Formula, Symmetry, Case, expt., Functional, Remark, Result
MoZnAs2, R3m, -, -, hybrid DFT (HSE06), -, atomic volume 18.2 Å³ per atom
Pd2Si, Pnma, -, -, DFT (r2SCAN), -, rms Fermi velocity 7.32 10⁵ m/s; ωp (E ∥ a) 4.53 eV; plasma frequency for light polarized along b 4.48 eV; c-axis plasma frequency 3.67 eV
CoBe8Ga, R-3m, -, -, DFT (r2SCAN), -, atomic volume 8.7 Å³ per atom
Li3Lu2O5Rb, Cmcm, (130)-oriented surface, -, DFT (r2SCAN), -, ionization potential (IP) 4.14 eV
NaNb2RbSe4, R3m, -, -, TASK, -, calculated TASK band gap indirectness (E_dir − Eg) 0.25 eV
TaNb2O3, P4/mmm, -, -, "Meep, on r2SCAN", -, extinction ratio of the wire grid at 365 nm 22.5 dB; WGP transmittance at 365 nm 65 %
Mg23NaSr6, Fm-3m, -, -, DFT (r2SCAN), -, ΔHf -0.05 eV/atom
Cu3GeO4, R3m, -, -, DFT (r2SCAN), -, atomic volume 11.7 Å³ per atom
NaBaHgBi, F-43m, -, -, hybrid DFT (HSE06), -, calculated band gap 1.05 eV
GaNaP2Sn, R3m, -, -, hybrid DFT (HSE06), -, "calculated smallest direct band-gap energy Eg,dir 1.57 eV; crystal density 3.92 g/cm³"
DyYNi3P3O, P4/nmm, -, -, DFT (r2SCAN), 4f moments left out, net magnetic moment μ 0.00 μB per atom
Cu7Li2Te12V3, Cmm2, (001)-oriented surface, -, DFT (r2SCAN), -, surface energy per unit area 0.06 J m-2
MgGeP2, I-42d, -, "MgGeP2 (sphalerite, F-43m): band gap = 2.0 eV", hybrid DFT (HSE06), -, calculated band gap 2.11 eV
AgAlGeSe4, I-4, temperature: 300, -, DFT (r2SCAN), -, "phonon thermal conductivity κph in the direction where it is highest, from the Boltzmann equation with r2SCAN at 300 K 2.13 W/mK; mean κ_lat at 300 K with no phonon–isotope scattering (r2SCAN phonon BTE) 2.14 W/mK; four-phonon scattering fraction for heat-carrying modes at 300 K from the Boltzmann transport equation with r2SCAN 14.9 %; r2SCAN BTE mean free path Λ50 at 50% thermal conductivity accumulation at 300 K 67.7 nm; BTE-calculated LTC along the a axis at 300 K using r2SCAN 2.13 W/mK; b-axis κl at T = 300 K obtained by solving the BTE with the r²SCAN functional 2.13 W/mK"
AlOs4Si3, P4/mmm, -, -, G0W0@r2SCAN, -, G0W0 electron lifetime at 2 eV 14.1 fs; electron IMFP at 2 eV (G0W0) 5.3 nm; electron IMFP at 5 eV (G0W0) 3.0 nm; G0W0 quasiparticle lifetime of holes 2 eV below the Fermi level 7.7 fs; hot-hole inelastic mean free path λh at 2 eV from one-shot GW 3.4 nm
AlCdSbTe, R3m, -, -, hybrid DFT (HSE06), -, net magnetic moment μ 0.00 μB per atom
Al2CsCuTe4, Ama2, -, -, DFT (r2SCAN), -, electronic part of the relative permittivity at the r²SCAN level 5.87
andalusite-type Al2GeO5, -, -, -, DFT (r2SCAN), -, crystal density 3.79 g/cm³; decomposition energy (negative if stable) 22 meV per atom; cohesive energy 5.90 eV/atom
Co2Li, Fd-3m, -, -, DFT (r2SCAN), -, largest local moment 1.91 μB; magnetisation μ0M 1.04 T; absolute spin polarisation at the Fermi level 69 %; min(E_non-FM) − EFM 147 meV per magnetic atom
N3OY4, R-3m, -, -, DFT (r2SCAN), -, crystal density 5.94 g/cm³; cohesive energy 6.51 eV/atom; density of states at the Fermi level 0.165 per eV per atom
Ag2HgNi2O6, C2/m, temperature: 300, -, "Boltzmann equation in PET-MAD, on a structure that the potential relaxed and DFT didn't", -, "direction-averaged lattice thermal conductivity at 300 K from the phonon BTE with a machine-learning interatomic potential 13.11 W/mK; maximum directional lattice thermal conductivity κ_lat at T = 300 K (BTE with MLIP force constants) 17.83 W/mK; min. principal κL (300 K, BTE, MLIP) 9.24 W/mK; lattice thermal conductivity anisotropy ratio κ_max/κ_min at 300 K (BTE, machine-learned potential) 1.93; average isotopically pure lattice thermal conductivity at 300 K (BTE, machine-learning potential) 13.33 W/mK; avg. phonon linewidth/frequency (300 K, BTE, ML potential) 1.13 %"
FeGe2O16TaTi4, C2/m, -, -, r2SCAN+U, -, rigidity modulus 122 GPa; Young's modulus (Y) 311 GPa
B4HfSc, P6/mmm, spin-orbit: if heavy, -, "the Boltzmann equation for a metal (r2SCAN, scaled by Ziman's formula, with PBEsol's spin-orbit correction)", -, "Ziman resistivity ρe-ph at T = 77 K (r²SCAN plus SOC correction, if any) 0.35 μΩ cm"
Ru3Rh3H4, R-3m, -, -, DFT (r2SCAN), the magnetic order is undecided, largest local moment 0.42 μB; magnetisation μ0M 0.00 T; absolute spin polarisation at the Fermi level 0.00 %; min(E_non-FM) − EFM -3 meV per magnetic atom